the Pd/o-Hf0.5Zr0.5O2/Pd stack in short circuit ((001)-oriented Pca2_1 film, (110)-oriented metal) (8 cation planes thick, ordered alloy, fcc Pd strained to fit the film, abrupt single-domain model, polarization counted from cubic fluorite, polarized from bottom to top, with one O moved from the film's outermost layer into the electrode at the bottom interface, one per 79 Å², neutral cell, planes counted from the interface that the polarization points away from) was studied in r²SCAN+rVV10 (remark: not checked against measurements; an electrode reconstructed; the defect may be spread over several sites), where its shift of the local bands in cation layer 7 caused by the defect, measured from the Fermi energy equals -0.07 eV and its shift of the local bands in cation layer 8 caused by the defect, measured from the Fermi energy equals -0.02 eV.